At the r²SCAN+rVV10 level, the WP2(021)/MgH2(110) interface, lattice match 3 shows a shortest nearest-neighbour distance across the interface of 1.41 Å and an interface dipole of 1.85 eV.
At the r²SCAN+rVV10 level, the V(110)/Lu2O3(110) interface shows a shortest nearest-neighbour distance across the interface of 1.91 Å and an interface dipole of 3.41 eV.
According to r²SCAN+rVV10, the PrPt2(110)/InGaP2(112) [zincblende (110)] interface has a shortest nearest-neighbour distance across the interface of 2.30 Å and an interface dipole of -0.507 eV.
According to r²SCAN+rVV10, the HfW2(111)/CsICl2(01-12) interface has a shortest nearest-neighbour distance across the interface of 2.50 Å and an interface dipole of -1.97 eV.
According to r²SCAN+rVV10, the Mo3Ge(100)/ScBO3(10-14) interface has a shortest nearest-neighbour distance across the interface of 2.17 Å and an interface dipole of 0.801 eV.
According to r²SCAN+rVV10, the hexagonal C(0001)/hexagonal MoTe2(0001) interface has a shortest nearest-neighbour distance across the interface of 3.67 Å and an interface dipole of -0.317 eV.
At the r²SCAN+rVV10 level, the Au(111)/Sr4As2O(101) interface, lattice match 2 shows a shortest nearest-neighbour distance across the interface of 2.57 Å and an interface dipole of 2.97 eV.
According to r²SCAN+rVV10, the RuAl(110)/Zr3GeO8(001) interface has a shortest nearest-neighbour distance across the interface of 1.78 Å and an interface dipole of 0.00616 eV.